{"formula": "tetragonal Ta₂Sn", "sg": "#139", "xc": "r2SCAN", "remark": "without LO-TO splitting", "highest-frequency Γ mode without LO–TO splitting [cm^-1]": 197}
{"formula": "cubic In₄AsP₃", "sg": "#221", "case": "+2% [110] uniaxial strain", "xc": "PBEsol", "remark": "without LO-TO splitting", "highest-frequency Γ mode without LO–TO splitting [cm^-1]": 246}
{"formula": "Zr2V3Mn", "sg": "R-3m", "xc": "HSE06", "remark": "without LO-TO splitting", "highest-frequency Γ mode without LO–TO splitting [cm^-1]": 299}
{"formula": "tetragonal W₅Mo₄", "sg": "#139", "case": "external pressure of 5 GPa", "xc": "EAM (force field)", "remark": "without LO-TO splitting", "highest-frequency Γ mode without LO–TO splitting [cm^-1]": 259}